LDA predicts that Ni$_{3}$Au$_{3}$Sn$_{2}$ (Pm) has a density of states N(E) averaged over approximately E$_{F}$ ± 0.2 eV of 0.530 states/eV per atom.

rSCAN predicts that Co3Sn2Sb (P4/mmm) (remark: doubtful: it includes the strain energy of another functional's geometry) has a formation enthalpy of 0.32 eV/atom.